zinc blende ZnO co-doped with 25% Na and 25% Sc on the cation sites, σ = 0, single SQS configuration, Zn24Na12Sc12O48 by HSE06 on r²SCAN+rVV10 geometries (remark: not checked against measurements) -> energy relative to the rock salt phase 147.1 meV per formula unit